DFT results

When zircosulfate (Zr(SO4)2·4H2O) is calculated with r2SCAN+rVV10, the atomic volume is 8.9 A^3/atom.